According to vdW-DF-C09, the point defect Mo_Cd in rhombohedral CdCN₂ (R3̄m) (substituted fraction x = 1/8) has a net spin moment of the cell of 2.093 μB and a largest spin moment on one atom of 1.916 μB.
According to r2SCAN, the point defect P_Cu in delafossite AlCuO₂ (R3̄m) (substituted fraction x = 1/13) has a net spin moment of the cell of 2 μB and a largest spin moment on one atom of 0.330 μB.
According to PBEsol, the point defect Ru_Fe in rhombohedral TaFeMg₂O₆ (R3) (substituted fraction x = 1/4) (remark: not the ground state) has a net spin moment of the cell of 16 μB and a largest spin moment on one atom of 3.775 μB.
According to SCAN+rVV10, the point defect Sc_Sn in ilmenite-type SnCaO₃ (dopant: Sc, 12.5%) has a net spin moment of the cell of 1 μB and a largest spin moment on one atom of 0.141 μB.